Computed values

Crystal & System & Method & Remark & Result \\
\hline
amorphous HfO$_2$ surface with an OH density of 6.7 nm⁻² & reaction [C5H13O2Si]* + Ru(tmm)(CO)3 → [C5H13O2Si]Ru(tmm)(CO)2* + CO (Ru(tmm)(CO)3 = tricarbonyl(trimethylenemethane)ruthenium) at a full inhibitor layer of trimethoxy(propyl)silane (bound by Si(nPr)(OMe)3 + H* → SiC5H13O2* + CH4O; 2.5 per nm²), less one molecule per cell,, 1.19 nm² cell, gas at 10 Pa & transition-state theory on optB88-vdW//r2SCAN+rVV10 & not checked against measurements; an unconfirmed saddle; one patch of a glass that a learned potential made; with estimated vibrations & lg(k/s⁻¹) for the reaction starting from the adsorbed state, 250 °C -4.9 \\
β-Si$_3$N$_4$(0001) surface terminated with 6.0 Si-H and 6.0 NH groups per nm² & reaction BuSH → SBu* + H* (by S-H scission, opening one of the surface's Si-N bonds; BuSH = butanethiol), 1.50 nm² cell, gas at 10 Pa & transition-state theory on HSE06-D3(BJ)//r2SCAN+rVV10 & r2SCAN+rVV10 missed its lab check on sticking probabilities; a lower path may exist; with estimated vibrations & lg(k/s⁻¹) for the reaction starting from the adsorbed state, 250 °C -6.7 \\
clean W(110) surface & reaction MoCp2H2 → MoH(C5H5)2* + H* (MoCp2H2 = bis(cyclopentadienyl)dihydridomolybdenum) at a full inhibitor layer of acetylacetone (enol) (bound by Hacac → C5H7O2* + ½ H2; 2.7 per nm²), 1.48 nm² cell, gas at 10 Pa & transition-state theory on rev-vdW-DF2//r2SCAN+rVV10 & not checked against measurements; a higher saddle may lie on the way; from a constrained structure, not a true saddle; other bonds change too; the inhibitors move aside, over an unknown barrier; the top may be a constrained point on the way into the layer; with estimated vibrations & lg(k/s⁻¹) for the reaction starting from the adsorbed state, 250 °C -16.5 \\
pristine TiN(100) & reaction RuCp2 → C10H9Ru* + H* (by C-H scission, on the surface's metal atoms; RuCp2 = bis(cyclopentadienyl)ruthenium) at a full inhibitor layer of butylphosphonic acid (bound by BuPO3H2 → PC4H10O3* + ½ H2; 5.6 per nm²), less one molecule per cell,, 1.78 nm² cell, gas at 10 Pa & transition-state theory on rev-vdW-DF2//r2SCAN+rVV10 & not checked against measurements; from a constrained structure, not a true saddle; with estimated vibrations & lg(k/s⁻¹) for the reaction starting from the adsorbed state, 250 °C -40.7 \\
clean Ru(0001) surface & reaction [C6H15O3Si]* + MoO2Cl2 → Cl* + [C6H15O3Si]MoO2Cl* at a full inhibitor layer of trimethoxy(propyl)silane (bound by Si(nPr)(OMe)3 → SiC6H15O3* + ½ H2; 1.9 per nm²), 1.57 nm² cell, gas at 10 Pa & transition-state theory on optB88-vdW//r2SCAN+rVV10 & not checked against measurements; from a constrained structure, not a true saddle; the adsorbed precursor is ionized, so this holds only at about one per cell; the top may be a constrained point on the way into the layer; with estimated vibrations & lg(k/s⁻¹) for the reaction starting from the adsorbed state, 400 °C 6.3 \\
amorphous SiO$_2$ surface with an OH density of 4.1 nm⁻² & reaction O-H* + RuO4 → O-RuO3(OH)* at a full inhibitor layer of butylphosphonic acid (bound by BuPO3H2 + OH* → PC4H10O3* + H2O; 3.4 per nm²), 1.45 nm² cell, gas at 10 Pa & transition-state theory on optB88-vdW//r2SCAN+rVV10 & not checked against measurements; one patch of a glass that a learned potential made; the slab has a lower form; with estimated vibrations & lg(k/s⁻¹) for the reaction starting from the adsorbed state, 250 °C -6.6 \\
amorphous WO$_3$ with an OH density of 4.1 nm⁻², as a model of native W oxide & reaction Mo(NtBu)2(NMe2)2 → Mo(NtBu)2(NMe2)* + NMe2* (Mo(NtBu)2(NMe2)2 = bis(tert-butylimido)bis(dimethylamido)molybdenum), 1.46 nm² cell, gas at 10 Pa & transition-state theory on rev-vdW-DF2//r2SCAN+rVV10 & this method missed its lab check on sticking probabilities; a lower path may exist; one patch of a glass that a learned potential made; with estimated vibrations & lg(k/s⁻¹) for the reaction starting from the adsorbed state, 250 °C 9.7 \\
clean Cu(111) surface & reaction Ru(tmm)(CO)3 → Ru(CO)3* + tmm* (Ru(tmm)(CO)3 = tricarbonyl(trimethylenemethane)ruthenium) at a full inhibitor layer of benzenethiol (bound by PhSH → C6H5S* + ½ H2; 5.4 per nm²), 1.48 nm² cell, gas at 10 Pa & transition-state theory on rev-vdW-DF2//r2SCAN+rVV10 & not checked against measurements; a surface atom is drawn up, over an unknown barrier; from a constrained structure, not a true saddle; its electronic state is in doubt; with estimated vibrations & lg(k/s⁻¹) for the reaction starting from the adsorbed state, 250 °C -20.0 \\
Si(100)-(2×1):H with one H per dimer atom & reaction AcOH → OAc* + H* (by O-H scission, opening one of the surface's Si-Si bonds; AcOH = acetic acid), 1.18 nm² cell, gas at 10 Pa & transition-state theory on HSE06-D3(BJ)//r2SCAN+rVV10 & r2SCAN+rVV10 missed its lab check on sticking probabilities; with estimated vibrations & lg(k/s⁻¹) for the reaction starting from the adsorbed state, 250 °C -2.1 \\
amorphous Al2O3 with 7.2 OH per nm² & reaction [C2H2N3]H* + MoCl5 → [C2H2N3]MoCl4* + HCl at a full inhibitor layer of 1,2,4-triazole (bound by triazole + OH* → C2H2N3* + H2O; 2.7 per nm²), 1.11 nm² cell, gas at 10 Pa & transition-state theory on HSE06-D3(BJ)//r2SCAN+rVV10 & not checked against measurements; one patch of a glass that a learned potential made; the slab has a lower form; with estimated vibrations & lg(k/s⁻¹) for the reaction starting from the adsorbed state, 400 °C -9.2 \\
amorphous MoO$_3$ surface bearing 4.1 OH groups per square nanometer, a model of the native oxide on Mo metal & reaction butanal → butanal* (bound by its C and its O), 1.46 nm² cell, gas at 10 Pa & transition-state theory on ωB97M-V//r2SCAN+rVV10 & r2SCAN+rVV10 missed its lab check on sticking probabilities; a lower path may exist; one patch of a glass that a learned potential made; with estimated vibrations & lg(k/s⁻¹) for the reaction starting from the adsorbed state, 250 °C 0.2 \\
amorphous TiO$_2$ surface with an OH density of 4.1 nm⁻² & reaction O-[C4H12NSi]* + Ti(NMe2)4 → O-Ti(NMe2)3* + [C4H12NSi]NMe2* (Ti(NMe2)4 = tetrakis(dimethylamido)titanium) at a full inhibitor layer of bis(dimethylamino)dimethylsilane (bound by SiMe2(NMe2)2 + H* → SiC4H12N* + C2H7N; 2.0 per nm²), less one molecule per cell,, 1.46 nm² cell, gas at 10 Pa & transition-state theory on HSE06-D3(BJ)//r2SCAN+rVV10 & not checked against measurements; from a constrained structure, not a true saddle; one patch of a glass that a learned potential made; the true top may be higher; with estimated vibrations & lg(k/s⁻¹) for the reaction starting from the adsorbed state, 250 °C -5.7 \\
clean Mo(110) surface & reaction [C4H9O3P]H* + Mo(NtBu)2(NMe2)2 → [C4H9O3P]Mo(NtBu)2(NMe2)* + HNMe2 (Mo(NtBu)2(NMe2)2 = bis(tert-butylimido)bis(dimethylamido)molybdenum) at a full inhibitor layer of butylphosphonic acid (bound by BuPO3H2 → PC4H10O3* + ½ H2; 5.9 per nm²), 1.54 nm² cell, gas at 10 Pa & transition-state theory on rev-vdW-DF2//r2SCAN+rVV10 & not checked against measurements; from a constrained structure, not a true saddle; with estimated vibrations & lg(k/s⁻¹) for the reaction starting from the adsorbed state, 250 °C -51.8 \\
bare Pt(111) & reaction RuCpEt(CO)2 → Ru(C5H5)Et(CO)* + CO* (RuCpEt(CO)2 = dicarbonyl(cyclopentadienyl)(ethyl)ruthenium), 1.07 nm² cell, gas at 10 Pa & transition-state theory on rev-vdW-DF2//r2SCAN+rVV10 & this method missed its lab check on sticking probabilities; its electronic state is in doubt & lg(k/s⁻¹) for the reaction starting from the adsorbed state, 250 °C 9.4 \\
monoclinic ZrO$_2$(-111), hydroxylated (4.5 bridging OH per nm²) & reaction [C2H5O]* + HfCl4 → Cl* + [C2H5O]HfCl3* at a full inhibitor layer of ethanol (bound by EtOH + OH* → C2H5O* + H2O; 4.5 per nm²), 1.33 nm² cell, gas at 10 Pa & transition-state theory on optB88-vdW//r2SCAN+rVV10 & not checked against measurements; from a constrained structure, not a true saddle; with estimated vibrations & lg(k/s⁻¹) for the reaction starting from the adsorbed state, 250 °C 11.5; base-10 logarithm of the reactive sticking coefficient, 250 °C -0.9 \\